First-principles data

r²SCAN predicts that GaHf2Zn [P4/mmm] has an imaginary dielectric function ε_2 (interband only) at 0.5 eV of 60, an imaginary dielectric function ε_2 (interband only) at 0.75 eV of 36, an imaginary dielectric function ε_2 (interband only) at 1 eV of 39, an imaginary dielectric function ε_2 (interband only) at 1.25 eV of 25, an imaginary dielectric function ε_2 (interband only) at 1.5 eV of 18 and an imaginary dielectric function ε_2 (interband only) at 2 eV of 19.
r2SCAN+rVV10 predicts that Ag2GaInSe2Te2 [C2] has a mean atoms-in-molecules (AIM) charge on Ag of 0.24 e, a mean atoms-in-molecules (AIM) charge on In of 0.98 e, a mean atoms-in-molecules (AIM) charge on Ga of 0.90 e, a mean atoms-in-molecules (AIM) charge on Te of -0.45 e and a mean atoms-in-molecules (AIM) charge on Se of -0.73 e.
r2SCAN+rVV10 predicts that DyRbS2 [R-3m] has a bulk-to-shear modulus ratio of 1.60, a speed of sound (longitudinal) of 4.34 km/s, a shear-wave speed c_s of 2.53 km/s, an average acoustic velocity of 2.81 km/s, a Debye temperature T_D of 279 K and a minimum phonon thermal conductivity of 0.58 W/(m·K).
r2SCAN shifted to the HSE06 gap gives Hf2N2O [P1] an E_onset (direct absorption, α = 1/μm) of 3.57 eV, a theoretical blueshift of the absorption onset from the bandgap of 0.57 eV, an E_onset (direct absorption, α = 10/μm) of 4.20 eV, a direct optical absorption coefficient α at λ = 589 nm of 0.00 per μm and an ideal solar cell efficiency η (thickness L = 0.5 μm, direct absorption) of 1.3 %.